LDA (VWN) run on LiZn intermetallic, (111) surface slab, ca. 14 Å thick finished: D(E) averaged from about 0.2 eV below to about 0.2 eV above E_F = 0.407 states/eV per atom